Crystal	Case	Functional	Remark	Result
a Si vacancy with added 2 H near the interface of Si3N4 on Si(001)	3.8 Å into the Si from interface 1	HISS	one site in one model; one charge is only metastable; the same calculation in HSE06 missed its lab check	Fermi energy relative to the Si VBM at which charge states -1 and -2 are equally stable 1.60 eV
V_O near the HfO2/Si(001) interface	depth 2.6 Å in a-HfO2 from interface 2, the lower face of Si(001), with 3 Hf nearest neighbours	r²SCAN	one site in one model; one charge is only metastable; the glass itself may hold the carrier; the same calculation in HSE06 missed its lab check	Fermi energy relative to the Si VBM at which charge states +1 and 0 are equally stable 1.33 eV